Calculated properties

According to r²SCAN, FeSiAl (I4mm) has a V/N of 12 Å3/atom.
At the MS-PBEl level, ZrTi3Se6Te2 (P3m1) (remark: doubtful: it includes the strain energy of another functional's geometry) shows an enthalpy of formation of -1.1 eV per atom.